Calculated properties

Task: estimate the r2SCAN + a Boltzmann size-effect model result for CaNiIn4 [Cmcm] (averaged over orientations, single crystal with fully diffuse surfaces) (remark: not checked against measurements; its bulk resistivity comes from a calculation that missed its lab check).
Answer: ρ_film (5 nm, 295 K) 31.9 uOhm cm, ρ_film (10 nm, 295 K) 23.8 uOhm cm, ρ_film (20 nm, 295 K) 19.4 uOhm cm and ρ_film (50 nm, 295 K) 16.7 uOhm cm

Q: What does r2SCAN + a Boltzmann size-effect model give for alpha-WB ((110) top surface, current along [1-10], single crystal with fully diffuse surfaces) (remark: not checked against measurements; its bulk resistivity comes from a calculation that missed its lab check)?
A: The ρ_film (5 nm, 295 K) is 19.8 uOhm cm, the ρ_film (10 nm, 295 K) is 16.5 uOhm cm and the ρ_film (20 nm, 295 K) is 14.8 uOhm cm.